DFT results

Crystal, Symmetry, Theory, Remark, Result
orthorhombic AgCoSiGe, "Pmc2₁, no. 26", r2SCAN+rVV10, doubtful: it includes the strain energy of another functional's geometry, formation enthalpy 0.03 eV atom⁻¹
hexagonal intermetallic ThAu₂, "P6/mmm, no. 191", r2SCAN, -, D(E) averaged from about 0.4 eV below to about 0.4 eV above E_F 0.607 states/eV per atom